{"compound": "LiSc2NbO6", "space_group": "R3", "method": "r2SCAN+D3(BJ)-ATM", "mean electronic relative permittivity": 4.292, "long-wavelength refractive index (mean over directions)": 2.072, "birefringence (extraordinary less ordinary index)": -0.070}
{"compound": "rhombohedral MgYInSiO₆", "space_group": "R3", "method": "DFT (PBEsol)", "mean electronic relative permittivity": 4.349, "long-wavelength refractive index (mean over directions)": 2.086, "birefringence (extraordinary less ordinary index)": -0.052}
{"compound": "BaSr3Mg2Sb2As2", "space_group": "Cm", "method": "DFT (PBEsol)", "remark": "doubtful", "mean electronic relative permittivity": 9.960, "long-wavelength refractive index (mean over directions)": 3.156}
{"compound": "monoclinic K₂ThCl₄IBr", "space_group": "Cm", "method": "DFT (PBEsol)", "mean electronic relative permittivity": 2.956, "long-wavelength refractive index (mean over directions)": 1.719}
{"compound": "monoclinic Mg₂Sn₂GeO₈", "space_group": "C2", "method": "r2SCAN+D3(BJ)-ATM", "mean electronic relative permittivity": 3.407, "long-wavelength refractive index (mean over directions)": 1.846}
{"compound": "Sr2ScNbO6", "space_group": "R-3", "system": "on the lattice of Sr2ScBiO6", "method": "r2SCAN+D3(BJ)-ATM", "mean electronic relative permittivity": 4.511, "long-wavelength refractive index (mean over directions)": 2.124, "birefringence (extraordinary less ordinary index)": -0.020}
{"compound": "cubic ZrRhBi", "space_group": "F4̄3m", "method": "DFT (PBEsol)", "remark": "doubtful", "mean electronic relative permittivity": 18.85, "long-wavelength refractive index (mean over directions)": 4.341}
{"compound": "orthorhombic Cs₂AuAs", "space_group": "Cmcm", "system": "-0.75% isotropic strain within the (001) plane", "method": "DFT (r2SCAN)", "remark": "doubtful", "mean electronic relative permittivity": 6.360, "long-wavelength refractive index (mean over directions)": 2.522}
{"compound": "In2AlGaSe6", "space_group": "P1", "method": "DFT (r2SCAN)", "mean electronic relative permittivity": 6.531, "long-wavelength refractive index (mean over directions)": 2.556}
{"compound": "hexagonal Tl₃AsO₄", "space_group": "P6₃", "method": "GAM", "mean electronic relative permittivity": 4.518, "long-wavelength refractive index (mean over directions)": 2.126, "birefringence (extraordinary less ordinary index)": 0.046}
{"compound": "orthorhombic ordered Rb₀.₅Na₀.₅H", "space_group": "Amm2", "method": "r2SCAN+D4", "mean electronic relative permittivity": 2.819, "long-wavelength refractive index (mean over directions)": 1.679}
{"compound": "tetragonal CsKRb₂Mg₄Sb₄", "space_group": "I4mm", "method": "DFT (PBEsol)", "remark": "doubtful", "mean electronic relative permittivity": 7.806, "long-wavelength refractive index (mean over directions)": 2.794}
{"compound": "tetragonal Cs₂Ba₂AsSb", "space_group": "P4mm", "system": "at a pressure of 0.5 GPa", "method": "DFT (PBEsol)", "remark": "doubtful", "mean electronic relative permittivity": 7.166, "long-wavelength refractive index (mean over directions)": 2.677}
{"compound": "cubic AgIn₂AlF₆", "space_group": "Fm3̄m", "method": "HLE16", "mean electronic relative permittivity": 2.695, "long-wavelength refractive index (mean over directions)": 1.642, "birefringence (extraordinary less ordinary index)": 0.000}
{"compound": "Ca2AlBiO6", "space_group": "R3", "method": "DFT (LDA)", "mean electronic relative permittivity": 4.318, "long-wavelength refractive index (mean over directions)": 2.078, "birefringence (extraordinary less ordinary index)": -0.172}
{"compound": "cubic Cs₂SiH₆", "space_group": "Fm3̄m", "method": "DFT (LDA)", "mean electronic relative permittivity": 3.560, "long-wavelength refractive index (mean over directions)": 1.887, "birefringence (extraordinary less ordinary index)": 0.000}
{"compound": "orthorhombic BaO₂", "space_group": "Cmcm", "method": "DFT (PBEsol)", "mean electronic relative permittivity": 3.173, "long-wavelength refractive index (mean over directions)": 1.781, "observed": "BaO2 (I4/mmm): refractive index 1.85 (at 589 nm, greatest principal value)"}
{"compound": "rhombohedral BaCdS₂O₈", "space_group": "R3̄", "method": "DFT (LDA)", "mean electronic relative permittivity": 2.975, "long-wavelength refractive index (mean over directions)": 1.725, "birefringence (extraordinary less ordinary index)": -0.019}
{"compound": "cubic PdTl₂Cl₆", "space_group": "Fm3̄m", "method": "DFT (PBEsol)", "remark": "doubtful", "mean electronic relative permittivity": 5.125, "long-wavelength refractive index (mean over directions)": 2.264}
{"compound": "triclinic ZnInAlSe₃Te", "space_group": "P1", "method": "DFT (PBEsol)", "remark": "doubtful", "mean electronic relative permittivity": 8.172, "long-wavelength refractive index (mean over directions)": 2.859}
{"compound": "tetragonal ordered Mg₀.₂Zn₀.₈O", "space_group": "I4̄", "method": "DFT (PBEsol)", "remark": "doubtful", "mean electronic relative permittivity": 4.585, "long-wavelength refractive index (mean over directions)": 2.141}
{"compound": "orthorhombic ordered CsBr₀.₇₅I₀.₂₅", "space_group": "Cmmm", "method": "r2SCAN+D3(BJ)-ATM", "mean electronic relative permittivity": 2.496, "long-wavelength refractive index (mean over directions)": 1.580}
{"compound": "K2SrSnS4", "space_group": "I-42m", "system": "-1.5% biaxial strain in the (001) plane", "method": "HLE16", "mean electronic relative permittivity": 3.678, "long-wavelength refractive index (mean over directions)": 1.918, "birefringence (extraordinary less ordinary index)": 0.101}
{"compound": "MgCdZn2Se4", "space_group": "I-42m", "method": "DFT (PBEsol)", "remark": "doubtful", "mean electronic relative permittivity": 6.703, "long-wavelength refractive index (mean over directions)": 2.589}
{"compound": "triclinic RbScGeBr₅Cl", "space_group": "P1", "method": "DFT (r2SCAN)", "mean electronic relative permittivity": 3.415, "long-wavelength refractive index (mean over directions)": 1.848}
{"compound": "tetragonal BeAg₂Br₄", "space_group": "I4̄2m", "method": "DFT (PBEsol)", "mean electronic relative permittivity": 3.908, "long-wavelength refractive index (mean over directions)": 1.977, "birefringence (extraordinary less ordinary index)": -0.004}
{"compound": "ullmannite-type IrSbSe", "method": "DFT (PBEsol)", "mean electronic relative permittivity": 18.28, "long-wavelength refractive index (mean over directions)": 4.275, "birefringence (extraordinary less ordinary index)": 0.000}
{"compound": "orthorhombic Zn₃Se₂Te", "space_group": "Imm2", "method": "PBEsol+U", "remark": "doubtful", "mean electronic relative permittivity": 7.675, "long-wavelength refractive index (mean over directions)": 2.770}
{"compound": "Cs2SrOsO6", "space_group": "Fm-3m", "method": "DFT (PBEsol)", "remark": "doubtful", "mean electronic relative permittivity": 4.588, "long-wavelength refractive index (mean over directions)": 2.142}
{"compound": "Mg2SnGeN4", "space_group": "Pc", "method": "DFT (PBEsol)", "mean electronic relative permittivity": 5.568, "long-wavelength refractive index (mean over directions)": 2.360}
{"compound": "Mg2SiTe2Se2", "space_group": "Fmm2", "method": "DFT (r2SCAN)", "mean electronic relative permittivity": 5.202, "long-wavelength refractive index (mean over directions)": 2.281}
{"compound": "cubic CaMg₇Se₈", "space_group": "F4̄3m", "method": "DFT (PBEsol)", "mean electronic relative permittivity": 4.678, "mean lattice thermal conductivity at 300 K [W/(m K)]": 5.035, "mean lattice thermal conductivity at 300 K with a single isotope of each element [W/(m K)]": 5.205, "long-wavelength refractive index (mean over directions)": 2.163, "birefringence (extraordinary less ordinary index)": 0.000}